DFT results

Within r²SCAN-D4//PBE0-D3(BJ), the gas-phase reaction Hf(NMe2)3(NEtMe) → Hf(NHMe)(NMe2)3 + C2H4 (remark: not checked against measurements) is found to have an activation enthalpy at 298 K (one step) of 266.6 kJ/mol. the gas-phase insertion Zn(CH3)2 + SiF2 → Zn(SiF2CH3)(CH3) was studied in r²SCAN-D4//ωB97X-D3(BJ) (remark: the same calculation in ωB97M-V missed its lab check on activation energies), where its activation enthalpy at 298 K (from separated reactants, singlet path) equals -24.3 kJ/mol. gas-phase abstraction from Zn(C2H5)2 by OH to form Zn(CH3CH)(C2H5) and H2O was studied in r²SCAN-D4//ωB97X-D3(BJ) (remark: the same calculation in ωB97M-V missed its lab check on activation energies), where its activation enthalpy at 298 K (from separated reactants, doublet path) equals -77.4 kJ/mol. the gas-phase reaction cyclo[CH(CH2CH3)CH2CH2CH2CH2CH2] → cyclo[C(CH2CH3)CH2CH2CH2CH2CH] + H2 was studied in PBE0-D3(BJ)//ωB97M-V (remark: the same calculation in ωB97M-V missed its lab check on main-group barriers), where its activation enthalpy at 298 K (one step) equals 425.4 kJ/mol. Within PBE0-D3(BJ), the gas-phase reaction Zn(nBu)Cl → ZnHCl + C4H8 (C4H8: 1-butene) (remark: not checked against measurements) is found to have an activation enthalpy at 298 K (one step) of 198.5 kJ/mol and an activation entropy at 298 K and 1 bar (one step) of -13 J/(mol K). the gas-phase reaction Y(OEt)3 → Y(OH)(OEt)2 + C2H4 was studied in r²SCAN-D4//PBE0-D3(BJ) (remark: not checked against measurements), where its activation enthalpy at 298 K (one step) equals 266.1 kJ/mol. Within r²SCAN-D4//PBE0-D3(BJ), the gas-phase reaction MoOBr4 + H2 → Mo(O)HBr3 + HBr (remark: not checked against measurements) is found to have an activation enthalpy at 298 K (one step, from separated reactants) of 112.9 kJ/mol. the gas-phase reaction WCl6 + HI → WCl5I + HCl was studied in r²SCAN-D4//ωB97X-D3(BJ) (remark: the same calculation in ωB97M-V missed its lab check on activation energies), where its activation enthalpy at 298 K (from separated reactants, singlet path) equals 129.1 kJ/mol. the gas-phase reaction RhF3 + H2 → RhHF2 + HF was studied in PBE0-D3(BJ) (remark: not checked against measurements; oxidative addition wasn't searched), where its activation enthalpy at 298 K (one step, from separated reactants) equals 16.7 kJ/mol and its activation entropy at 298 K and 1 bar (one step, from separated reactants) equals -119 J/(mol K). the gas-phase reaction SnMe4 + NH3 → SnMe3(NH2) + CH4 was studied in ωB97M(2)//PBE0-D3(BJ) (remark: not checked against measurements; the barrier from the reactants' complex may be much higher), where its activation enthalpy at 298 K (one step, from separated reactants) equals 176.8 kJ/mol. the gas-phase reaction Si(OMe)3(OiPr) → Si(OH)(OMe)3 + propene was studied in CCSD(T)//PBE0-D3(BJ) (remark: not checked against measurements), where its activation enthalpy at 298 K (one step) equals 254.6 kJ/mol. the gas-phase reaction SeF2 + H2O → SeF(OH) + HF was studied in CCSD(T)//PBE0-D3(BJ) (remark: not checked against measurements; the barrier from the reactants' complex may be much higher), where its activation enthalpy at 298 K (one step, from separated reactants) equals 111.8 kJ/mol. the gas-phase reaction cyclo[CH(SiCl3)CHCHCHCH] → cyclo[C(SiCl2)CHCHCHCH] + HCl was studied in r²SCAN+rVV10//PBE0-D3(BJ) (remark: the same calculation in ωB97M-V missed its lab check on main-group barriers; the saddle lies below the separated products), where its activation enthalpy at 298 K (one step) equals 275.0 kJ/mol. Within r²SCAN-D4//PBE0-D3(BJ), the gas-phase reaction P(tBu)3 → PH(tBu)2 + Me2C=CH2 (remark: not checked against measurements) is found to have an activation enthalpy at 298 K (one step) of 250.3 kJ/mol. Within PW6B95-D3(BJ)//ωB97X-D3(BJ), the gas-phase reaction HN(CH3)2 + Si(OCH3)(OSiH3)3 → Si(OH)(OSiH3)3 + N(CH3)3 (second reactant: a molecular model of a methoxy group; surface modeled: silica) (remark: not checked against measurements) is found to have an activation enthalpy at 298 K (from separated reactants, singlet path) of 249.3 kJ/mol. Within PW6B95-D3(BJ)//ωB97X-D3(BJ), the gas-phase silylation CoCp(CO)2 + SiH4 → Co(SiH3)(CO)2 + CpH (remark: not checked against measurements; the saddle lies below the separated products) is found to have an activation enthalpy at 298 K (from separated reactants, triplet path) of 165.2 kJ/mol.